PBEsol gives Ni substituting for Co (next to 8 Si) in VCo3Si5 (I-4m2) (1 in 12) a substitutional energy of -0.1 eV.
HSE06+D3(BJ) gives a sheet of SnAu2F8 (P-1) (2 layers) a CBM effective mass of 2.45 mₑ.
PET-MAD-S 1.6 (machine-learned potential) gives a (010)-oriented P2Zn surface (Pna2_1, no. 33) (5.1 Å film) a surface energy of 0.9 J/m^2.
HSE06 gives a (010)-oriented Ga2SSe2 surface (Cm, no. 8) (11.3 Å film) a theoretical band gap of 2.8 eV.
HSE06+D3 gives S6Sn2Ti (R-3, no. 148) a V/N of 22 Å^3/atom.
GW (G0W0 from r2SCAN) gives GaAl6BN8 (F-43m) a theoretical max. energy gap near E_F of 4.738 eV and a theoretical ε(lowest unoccupied) − ε(highest occupied) of 4.738 eV.
r2SCAN predicts that a tantalum substitutional on scandium in Pt2ScSi2 (P4/nmm, no. 129) (1 in 8) has a substitutional energy of 2.4 eV.
WC gives C6Hf7N2Ta (Cm, no. 8) a DOS near E_F (about ±0.4 eV) of 0.214 states/eV per atom.
PBEsol gives a (100)-oriented Cl4CrRb2 surface (I4/mmm, no. 139) (12.4 Å film) a net spin moment of 0.6 Bohr magnetons per atom.
SCAN+rVV10 gives In2AlPAs2 (I-4m2) a CBM effective mass of 0.07 mₑ.
r2SCAN predicts that a palladium substitutional on aluminum in chalcopyrite AlCuSe2 (I-42d, no. 122) (1 in 10) has a substitutional energy of 2.8 eV.
HSEsol predicts that the (110) surface of Ru2GeSi (Fm-3m) (6.3 Å film) (remark: doubtful: it includes the strain energy of another functional's geometry) has a surface energy of 2.0 J/m^2.
HSEsol predicts that a (110)-oriented Al2Au7Mg surface (I4/mmm, no. 139) (8.5 Å film) has a DOS near E_F (about ±0.2 eV) of 0.245 states/eV per atom.
r2SCAN+rVV10 gives a 2D form of InSbSe (Pm, no. 6) (4 layers) an energy of cleavage of 0.3 J/m^2.
HISS gives a (010)-oriented Ag2S3 surface (Fdd2, no. 43) (12.3 Å film) a theoretical band gap of 2.9 eV.
r2SCAN predicts that Cu2NiSn4 (R-3m, no. 166) has an a-axis length of 4.208 Å and a lattice parameter c of 26.61 Å.
r2SCAN gives Al5S8 (F-43m, no. 216) an a-axis length of 9.884 Å.
r2SCAN+rVV10 gives a (001)-oriented Ge2MgO6Sn surface (C2/c, no. 15) (8.0 Å film) a surface energy of 1.0 J/m^2.
MS-B86bl predicts that the (11-20) surface of Hf2ZrNbN4 (R-3m) (4.7 Å film) (remark: doubtful: it includes the strain energy of another functional's geometry) has a surface energy of 2.6 J/m^2.
PBEsol gives C substituting for As (next to 3 As and 1 Fe) in FeAs4 (C2/m) (1 in 24) a substitutional energy of 3.0 eV.
PBEsol predicts that a (100)-oriented P2RhRuSr surface (I-4m2, no. 119) (5.9 Å film) has a WF of 4.1 eV.
r2SCAN+SOC gives the (100) surface of Zr4RhGe (I422) (9.8 Å film) a DOS near E_F (about ±0.2 eV) of 1.083 states/eV per atom.
r2SCAN+SOC predicts that Ba3Pd2Zn4 (C2/m, no. 12) has a DOS near E_F (about ±0.2 eV) of 0.644 states/eV per atom.
LDA gives a (100)-oriented CuOSSc surface (P4/nmm, no. 129) (7.2 Å film) (remark: doubtful: the cells may differ in a second way, such as a distortion that only some of them made, so their differences needn't come from the stated change) an ionization potential (IP) of 4.4 eV.
MGGAC gives a (101)-oriented PtTa surface (P4/mmm, no. 123) (18.4 Å film) a WF of 4.9 eV.
r2SCAN gives a (10-10)-oriented Al3La3Si2Zn surface (P-62m, no. 189) (6.2 Å film) a WF of 2.5 eV.
r2SCAN gives Al2Co4NbTi (P-4m2, no. 115) an a-axis length of 3.541 Å and a lattice parameter c of 8.032 Å.
LDA gives ordered Sr0.25Ca0.75Mg (P4/mmm, no. 123) (remark: doubtful: it includes the strain energy of another functional's geometry) an enthalpy of formation of -0.1 eV/atom.
vdW-DF3-opt2 predicts that KHBr2 (I4/mcm) has a K_0 of 16 GPa.
r2SCAN predicts that a neutral Ga vacancy (site 1 of 2) in MnGa2S3Te (P1) (35-atom cell) has a mean outward NN displacement Δr around the defect of -0.305 Å and a largest displacement magnitude among host-lattice atoms of 0.971 Å.
HSE06 gives Tl3ClBr2 (C2/m) a theoretical max. energy gap near E_F of 3.074 eV and a theoretical ε(lowest unoccupied) − ε(highest occupied) of 3.074 eV.
HSE06 gives a chlorine substitutional on oxygen (4-fold site) in Ba2NbO6Tl (C2/m, no. 12) (1 in 24) a theoretical max. energy gap near E_F of 2.129 eV and a theoretical ε(lowest unoccupied) − ε(highest occupied) of 0.000 eV.